Computed values

crystal  space group  method  compression modulus [GPa]
Sr2Ir2Ga3  C2/m  DFT-r2SCAN  83
tetragonal CrFe$_2$Ni  No. 139  DFT-r2SCAN  156